At the MS0 level, a (0001) slab of TaAlSi (≈11 Å thick, Al → In substitution at the outermost Al sites) shows a density of states within about 0.2 eV of the Fermi level of 0.474 states/eV per atom.